First-principles data

Q: What does DD-RSH-CAM give for ordered Na0.5Li0.5Cl [R-3m]?
A: The offset of the lowest direct gap above the band gap calculated with DD-RSH-CAM is 0.00 eV.

Q: What does BEEF-vdW give for K2NaTlV2O6F2 [P-3m1]?
A: The total magnetic moment per atom is 0.00 μB per atom.